Calculated properties

| crystal | space group | theory | result |
|---|---|---|---|
| Sc2Mg2Tc | I4/mmm, No. 139 | r²SCAN | size of the Mg NMR quadrupolar coupling CQ 1.55 MHz; highest Mg NQR frequency 0.465 MHz; Vzz at the Tc nucleus 9.91 ×10²¹ V/m²; Tc quadrupolar asymmetry parameter ηQ 0.00; size of the Tc NMR quadrupolar coupling CQ 30.9 MHz; highest Tc NQR frequency 5.15 MHz |
| La2CuGa3 | Pmm2 | r²SCAN | occupation n_4s per Ga atom 1.1; occupied Ga 4s band center relative to the Fermi level -6.28 eV; occupation n_4p per Ga atom 2.3; occupied Ga 4p band center relative to the Fermi level -1.91 eV |